First-principles data

Task: estimate the r2SCAN ΔSCF on r2SCAN+rVV10 geometries result for a C atom (in C3H9Si; bonded to 3 H and Si; C-Si 1.85 Å; one of 2 alike) of reacted SiMe3Cl (split into C3H9Si (on O) and Cl (on Sn)) on bare rutile-phase SnO2 (110) substrate (areal coverage of 0.78 per square nanometer) (remark: not checked against measurements; other products may be lower).
Answer: C 1s binding energy shift relative to C bonded to 3 H and one Si in gas-phase SiMe3Cl -0.67 eV, ΔEIS(C 1s) relative to C bonded to 3 H and Si in gaseous SiMe3Cl 0.39 eV and ΔEFS, final-state part of the C 1s CLS referenced to C bound to 3 H and Si in gaseous (CH3)3SiCl -1.06 eV

Task: estimate the r2SCAN ΔSCF on r2SCAN+rVV10 geometries result for a C atom (bonded to 2 H and C, and to Ta of the surface; one of 2 alike) of intact adsorbed C2H4 on clean c-TaN(100) with a distorted structure (areal coverage of 0.65 per square nanometer) (remark: not checked against measurements; the thin slab distorts; the surface is metastable, as it has a lower form; the slab is probably too thin, so it may be 0.4 eV off).
Answer: vacuum-referenced C 1s binding-energy shift (work function of the adsorbate-free surface added) vs. gas-phase C2H4 (C bonded to 2 H and C) -4.37 eV, initial-state part of the C 1s XPS chemical shift relative to carbon with 2 H and one C as bonded neighbors in C2H4 vapor (work function of the surface before adsorption added) -1.29 eV and screening contribution to the C 1s binding energy shift with respect to C bound to 2 H and C in gaseous C2H4 (adsorbate-free surface work function added) -3.08 eV

Task: estimate the HSE06 ΔSCF on r2SCAN+rVV10 geometries result for a C atom (in C3H9Si; bonded to 3 H and Si; C-Si 1.86 Å; one of 2 alike) of reacted SiMe3Cl (split into C3H9Si (on N) and Cl (on Si)) on bare β-Si3N4(10-10) (coverage 0.76 per nm²) (remark: not checked against measurements; other products may be lower).
Answer: C 1s binding energy shift relative to C bonded to 3 H and one Si in gas-phase SiMe3Cl -1.23 eV

Q: What does r2SCAN ΔSCF on r2SCAN+rVV10 geometries give for a C atom (bonded to H and 2 C, and to Ir of the surface; C-C 1.44 to 1.48 Å, C-surface Ir 2.23 Å) of intact adsorbed RuCp2 on bare Ir(111) (coverage 0.98 per nm²) (remark: not checked against measurements; partly dissociated, with a bond stretched by over 18%; at best metastable, as a reacted form is lower)?
A: The work-function-corrected C 1s BE shift (adsorbate-free surface Φ added) relative to C bonded to H, 2 C and Ru in gas-phase Ru(C5H5)2 is -0.34 eV, the initial-state part of the C 1s shift (relative to C bonded to H, 2 C and Ru in gaseous RuCp2, after adding the adsorbate-free surface's work function) is 2.26 eV and the final-state (screening) part of the C 1s shift (relative to C bonded to H, 2 C and Ru in gaseous RuCp2, after adding the adsorbate-free surface's work function) is -2.60 eV.